Computed values

compound, symmetry, case, method, remark, result
AsGa, F4̄3m, "substitutional Te on the As site at the Ga core of the Lomer edge dislocation, Burgers vector 1/2⟨110⟩, line along ⟨110⟩, glide plane (001), core structure: 5/7 ring, one defect per 16.0 Å of line", r²SCAN, "this method missed its lab check in Si; the clean dislocation would itself be charged; includes the potential of a charged line, which depends on the cell; the crystal between the cell's cores is strongly sheared", "dislocation binding energy of the defect with charge +1, positive if attractive 0.82 eV"
"deposition of solid Pt from gaseous Pt(CH₂CHCH₂)₂ and (CH₃)₂NNH₂ by Pt(CH₂CHCH₂)₂ + 6 (CH₃)₂NNH₂ → Pt + 6 CH₃NCH₂ + 6 HCN + 11 H₂, with all other species gaseous", -, -, ωB97M(2) with measured sublimation enthalpies, the same calculation in ωB97M-V missed its lab check, ΔrH(298 K) 6.50 eV
Nb in place of one Ti atom 1.3 Å below the Si-terminated C49-TiSi2(021) surface, -, axes a < c < b, r2SCAN+rVV10 on rescaled rev-vdW-DF2 geometries, the same calculation in rev-vdW-DF2 missed its lab check on pure metals; the real surface would probably be partly covered by its own adatoms, "ΔE_sub (Nb from Nb(s), Ti to Ti(s)) 0.20 eV; energy of the impurity at this site relative to the same kind of site 4.5 Å deep (negative means more stable here) -0.06 eV"
RhSi, Pnma, "W diffusion via vacancies, Rh-substitutional, in a pair with V_Rh, axes chosen so that c > a > b", optB86b-vdW on r2SCAN geometries, not checked against measurements; an upper bound; activation energies built on it missed their lab check, "migration energy along [010] 2.65 eV; upper-bound migration barrier for diffusion in the (001) plane 2.84 eV; upper bound on the migration barrier for three-dimensional diffusion 3.36 eV; highest saddle-point energy for solute jumps, relative to the most stable solute–vacancy pair 2.35 eV"
Rh(EtCp)(cod) adsorbed on Rh(111) precovered with 10.2 H per nm², -, "1.57 nm² cell, cod: 1,5-cyclooctadiene", rev-vdW-DF2, -, "q_ads (Bader) 0.28 e; work function change upon adsorption, ΔΦ -1.52 eV; largest harmonic frequency of the adsorbed species 3119 cm⁻¹"
ordered Mg₀.₂₅Zn₀.₇₅Se, P4̄3m, "Mo interstitial, alloy with ordered site occupancies", r²SCAN, the spin is unsure; a lower state may be missing, "unpaired-electron count n_unp at a net charge of +3 3; unpaired-electron count n_unp at a net charge of +2 2; unpaired-electron count n_unp at a net charge of +1 1; on-site magnetic moment of Mo in the +3 charge state, integrated over the PAW sphere 2.45 Bohr magnetons; on-site magnetic moment of Mo in the +2 charge state, integrated over the PAW sphere 1.61 Bohr magnetons; on-site magnetic moment of Mo in the +1 charge state, integrated over the PAW sphere 0.81 Bohr magnetons"
"thermal ALD of CuAl on Al/Cu-terminated η2-CuAl(001) (axes b < c < a) from Cu(P(CH3)3)(acac), then AlCl3, then H2", -, "doses: 10 Pa for 2 s then 100 Pa for 10 s then 100 Pa for 10 s, with 5 s purges, acac: acetylacetonate", a mean-field microkinetic model on RPBE//rev-vdW-DF2 (worse than guessing on published processes), "this model missed its lab check; growth from the precursor alone may be false; the model has no sink for the precursor's carbon, so any that stays limits growth; saturation is unsure, as dense layers rebuild the surface; no growth of CuAl, with solid C favoured; that may be false, as this functional puts deposition too far uphill", net number of Al atoms deposited per unit area per cycle at 100 °C 0.00 atoms/nm²; net number of Cu atoms deposited per unit area per cycle at 100 °C 0.00 atoms/nm²
elementary step SiH₃Cl* → SiH₃* + Cl* on TaSi₂(101̄2) (Si termination) with CH₃ pre-adsorbed at 7.9 per nm², -, simulation cell of 1.53 nm² in the surface plane, RPBE//rev-vdW-DF2, not checked against measurements; the surface itself rearranges; an adsorbed state may be short-lived; it may split as it lands; the layer has a lower arrangement that the search missed, ΔE_rxn (species adsorbed separately) -0.59 eV